First-principles data

Within DFT-r2SCAN, the Al-Zr-Zn compound Al2Zr2Zn (I4/mmm) is found to have a density of states within about 0.2 eV of the Fermi level of 0.757 states/eV per atom, a Drude plasma energy (mean over directions) of 4.591 eV, a Drude plasma energy (in the basal plane) of 4.981 eV, a Drude plasma energy (along c) of 3.690 eV, a resistivity times mean free path, ρλ (mean over directions) of 11.67 10⁻¹⁶ Ω m² and a resistivity times mean free path, ρλ (in the basal plane) of 9.672 10⁻¹⁶ Ω m².
potassium manganese selenide (KMnSe2) (I-4m2) (with the lattice vectors of KMnTe2) was studied in DFT-r2SCAN (remark: doubtful: it relaxed to a cell whose proportions differ from the given one's by over 8%), where its density of states within about 0.2 eV of the Fermi level equals 0.510 states/eV per atom, its mean Fermi velocity equals 2.842 10⁵ m/s, its spin polarisation near the Fermi level equals 100 % and its largest spin moment on one atom equals 4.260 μB.